DFT results

Calculations on Fe2WCSn [P4/mmm, #123] ((001)-plane biaxial strain: -2%) with DFT-HSE06 yield a net spin moment of 0.80 μB per atom.
With AM05, we obtain for NiGeO3 [R32] a net spin moment of 0.40 μB per atom.
Calculations on MnLi2SiSe4 [I-42m, #121] ((001)-plane biaxial strain: +1.5%) with DFT-r2SCAN yield a net spin moment of 0.62 μB per atom.
With DFT-r2SCAN, we obtain for Pt3Pd2Co4Fe [Pmm2, #25] (at 10 GPa) a net spin moment of 1.29 μB per atom.
With DFT-HSE06, we obtain for Y2Fe2O5 [P42/m] a net spin moment of 0.44 μB per atom.
Calculations on AmS2 [P21/m] with PBEsol+SOC (remark: not the ground state) yield a net spin moment of 0.00 μB per atom.
With DFT-HSE06, we obtain for C12H20CoN2O12 [C2/m, #12] (at 0.5 GPa) a net spin moment of 0.06 μB per atom.
With DFT-HSE06, we obtain for MnCu2SiSSe3 [Cm, #8] a net spin moment of 0.62 μB per atom.
Calculations on Sn2VSe5Te [P3m1] with DFT-r2SCAN yield a net spin moment of 0.12 μB per atom.
With DFT (LDA), we obtain for Mn3Zn11 [Immm] (-3% biaxial strain in the (001) plane) a net spin moment of 0.51 μB per atom.
With HISS, we obtain for Zr2CoPtCu2In2 [P-4m2] a net spin moment of 0.22 μB per atom.
Calculations on LiLa2FeO6 [R-3] (-0.75% uniaxial strain along [0001]) with LDA+U (remark: not the ground state) yield a net spin moment of 0.30 μB per atom.
With DFT-PBEsol, we obtain for AgNiCo8 [P3m1, #156] ((11-20)-plane biaxial strain: +1%) a net spin moment of 1.37 μB per atom.
With DFT-r2SCAN, we obtain for AuNi2Fe [R-3m, #166] ((0001)-plane biaxial strain: +1.5%) a net spin moment of 1.13 μB per atom.
With PBEsol+U, we obtain for V2AgO6 [P-1] (at 8 GPa) a net spin moment of 0.00 μB per atom.
Calculations on Ni4Pd3Pt [I4/mmm, #139] with DFT-r2SCAN yield a net spin moment of 0.60 μB per atom.